First-principles data

(2×1)-reconstructed Si0.5Ge0.5(100) with each dimer atom capped by a single Cl, surface Cl atom (bonded to Si and Ge; 0.8 Å below the adsorbate-free surface's top heavy atom) beside intact adsorbed O2, coverage 0.82 per nm² by r²SCAN ΔSCF on r²SCAN+rVV10 geometries (remark: one random arrangement of the alloy; at best metastable, as a reacted form is lower; a bond of the surface opens) → EB(Cl 2p3/2) (adsorbate-free surface E_vac = 0, calibrated to one experimental line) 205.61 eV
clean Co(0001), Cl atom (bonded to B, and to Co of the surface; one of 3 alike) of intact adsorbed BCl3, coverage 1.19 per nm² by r²SCAN ΔSCF on r²SCAN+rVV10 geometries (remark: its lab check passed, but had no case like this; at best metastable, as a reacted form is lower) → Cl 2p3/2 BE (vs. EF, one-point calibration to experiment) 199.00 eV
clean W(110), Cl atom (in Cl4W; bonded to W, and to 2 W of the surface) of reacted WCl6 (split into Cl4W (on W) and 2 × Cl (on W)), coverage 0.88 per nm² by r²SCAN ΔSCF on r²SCAN+rVV10 geometries (remark: its lab check passed, but had no case like this; other products may be lower) → Cl 2p3/2 BE (vs. EF, one-point calibration to experiment) 199.43 eV
clean Cu2O(111) surface, Cl atom (in C3H7Cl2Si; bonded to Si, and to Cu of the surface) of reacted Si(nPr)Cl3 (split into C3H7Cl2Si (on Cu and O) and Cl (on Cu)), coverage 0.81 per nm² by r²SCAN ΔSCF on r²SCAN+rVV10 geometries (remark: its lab check passed, but had no case like this; another termination may be more stable; the surface is metastable, as it has a lower form; includes a rearrangement of the slab; other products may be lower) → EB(Cl 2p3/2) (adsorbate-free surface E_vac = 0, calibrated to one experimental line) 205.61 eV
a-HfO2 (6.7 OH/nm²), Cl atom (bonded to Si; one of 2 alike) of intact adsorbed SiCl2, coverage 0.84 per nm² by PBEsol ΔSCF on r²SCAN+rVV10 geometries (remark: its lab check passed, but had no case like this; one small patch, and a learned potential made the glass; a bond of the surface opens) → EB(Cl 2p3/2) (adsorbate-free surface E_vac = 0, calibrated to one experimental line) 202.94 eV
clean TiN(100) surface, Cl atom (bonded to Sn, and to Ti of the surface; one of 4 alike) of intact adsorbed SnCl4, coverage 0.86 per nm² by RPBE ΔSCF on r²SCAN+rVV10 geometries (remark: its lab check passed, but had no case like this) → Cl 2p3/2 BE (vs. EF, one-point calibration to experiment) 198.88 eV
am-SiO2 with a surface F concentration of 4.1 at./nm², Cl atom (bonded to Al) of intact adsorbed AlMe2Cl, coverage 0.69 per nm² by r²SCAN ΔSCF on r²SCAN+rVV10 geometries (remark: its lab check passed, but had no case like this; one small patch, and a learned potential made the glass; the surface is metastable, as it has a lower form; at best metastable, as a reacted form is lower) → EB(Cl 2p3/2) (adsorbate-free surface E_vac = 0, calibrated to one experimental line) 204.45 eV
bare (110)-oriented surface of rutile-structured TiO2, Cl atom (in Cl3Ti; bonded to Ti) of the adsorbed product of the step TiCl4 → TiCl3* + Cl*, coverage 0.87 per nm² by HSE06 ΔSCF on r²SCAN+rVV10 geometries (remark: its lab check passed, but had no case like this; the product may have lower forms) → EB(Cl 2p3/2) (adsorbate-free surface E_vac = 0, calibrated to one experimental line) 204.24 eV
uncovered (111) face of CoSi2 with a terminal silicon–cobalt–silicon trilayer, Cl atom (bonded to W, and to Si of the surface; one of 3 alike) of intact adsorbed WCl5, coverage 0.91 per nm² by r²SCAN ΔSCF on r²SCAN+rVV10 geometries (remark: its lab check passed, but had no case like this; may be in another magnetic state; at best metastable, as a reacted form is lower) → Cl 2p3/2 BE (vs. EF, one-point calibration to experiment) 198.60 eV
clean InP(110) surface, Cl atom (bonded to In of the surface) of reacted SiCl4 (split into Cl3Si (on P) and Cl (on In)), coverage 0.68 per nm² by HSE06 ΔSCF on r²SCAN+rVV10 geometries (remark: its lab check passed, but had no case like this; other products may be lower) → EB(Cl 2p3/2) (adsorbate-free surface E_vac = 0, calibrated to one experimental line) 202.50 eV
silicon (100) surface (2×1) whose dimers each carry one hydrogen atom and one OH group, with all the groups on the same side of the row, Cl atom (bonded to Nb; Cl-Nb 2.27 Å) of intact adsorbed NbCl5, coverage 0.85 per nm² by HSE06 ΔSCF on r²SCAN+rVV10 geometries (remark: its lab check passed, but had no case like this; the surface is metastable, as it has a lower form; less sure, as electrons probably drifted into a level that the hole pulls down) → EB(Cl 2p3/2) (adsorbate-free surface E_vac = 0, calibrated to one experimental line) 203.83 eV
bare β-Si3N4(0001), Cl atom (bonded to Si, and to Si of the surface; Cl-Si 2.18 Å, Cl-surface Si 2.19 Å; one of 2 alike) of intact adsorbed Si2Cl6, coverage 0.67 per nm² by HSE06 ΔSCF on r²SCAN+rVV10 geometries (remark: its lab check passed, but had no case like this; the surface is metastable, as it has a lower form; partly dissociated, with a bond stretched by over 18%; at best metastable, as a reacted form is lower) → EB(Cl 2p3/2) (adsorbate-free surface E_vac = 0, calibrated to one experimental line) 205.96 eV
clean Cu(111), Cl atom (bonded to 3 Cu of the surface; one of 2 alike) of the adsorbed product of the step MoCl4* → MoCl3* + Cl* (earlier: MoCl5 dissociates at its bond to Cl), coverage 1.14 per nm² by RPBE ΔSCF on r²SCAN+rVV10 geometries (remark: its lab check passed, but had no case like this; the product may have lower forms) → Cl 2p3/2 BE (vs. EF, one-point calibration to experiment) 198.35 eV
clean Ru(0001), Cl atom (in Cl4W; bonded to W, and to Ru of the surface; one of 3 alike) of reacted WCl6 (split into Cl4W (on Ru) and 2 × Cl (on Ru)), coverage 0.99 per nm² by RPBE ΔSCF on r²SCAN+rVV10 geometries (remark: its lab check passed, but had no case like this; other products may be lower) → Cl 2p3/2 BE (vs. EF, one-point calibration to experiment) 198.89 eV
hydroxyl-covered (0001) face of alpha-Al2O3 bearing 15.3 bridged OH groups per square nanometre, Cl atom (bonded to W; accepting an H bond from O) of intact adsorbed WOCl4, coverage 0.73 per nm² by PBEsol ΔSCF on r²SCAN+rVV10 geometries (remark: its lab check passed, but had no case like this; a bond of the surface opens) → EB(Cl 2p3/2) (adsorbate-free surface E_vac = 0, calibrated to one experimental line) 202.51 eV
wurtzite ZnO(10-10) face after fluorination to 11.9 F atoms per nm², Cl atom (in Cl3Zr; bonded to Zr, and to Zn of the surface) of reacted ZrCl4 (split into Cl3F2Zr (with F2 from the slab, on O and Zn) and Cl (on Zn)), coverage 0.75 per nm² by HSE06 ΔSCF on r²SCAN+rVV10 geometries (remark: its lab check passed, but had no case like this; the surface is metastable, as it has a lower form; other products may be lower) → EB(Cl 2p3/2) (adsorbate-free surface E_vac = 0, calibrated to one experimental line) 206.13 eV